Formula & Space group & System & Method & Remark & Relative energy vs. the R-3m ordering with 100% heteroatomic pairs [meV/atom] \\
\hline
TiNb2Ru4Al & R3m & R3m order with 50% unlike pairs & r2SCAN+SOC & doubtful: it includes the strain energy of another functional's geometry & 12.96 \\
MgZr2Pt4Zn & R3m, No. 160 & 50% unlike-species pairs, R3m ordering & HSEsol & doubtful: it includes the strain energy of another functional's geometry & 60.38 \\
MnFeCo4Ga2 & R3m, No. 160 & 75% unlike-species pairs, R3m ordering & r2SCAN+rVV10 & doubtful: it includes the strain energy of another functional's geometry & 21.10 \\
TiW2Mo4Al & R3m, No. 160 & 75% unlike-species pairs, R3m ordering & optB88-vdW & doubtful: it includes the strain energy of another functional's geometry & 5.625 \\
VFe4AlSi2 & R3m, No. 160 & 50% unlike-species pairs, R3m ordering & vdW-DF2 & doubtful: it includes the strain energy of another functional's geometry & 29.96 \\